c-BN, nearest-neighbor H_i–O_N pair, charge +1, spin 1/2, about C3v symmetry, nucleus: B with 4 N at 1.54 to 1.57 Å, 3.32 Å from the atom with the most spin, mean of 3 alike by PBEsol on HSE06 geometries (remark: this charge is never the stable one) → isotropic ¹¹B hyperfine coupling a 15.2 MHz, axial ¹¹B hyperfine coupling b (A∥ = a + 2b) 1.96 MHz, quadrupole coupling eQVzz/h of ¹¹B -0.31 MHz, net spin on the atom (in its Voronoi cell) 0.019 electrons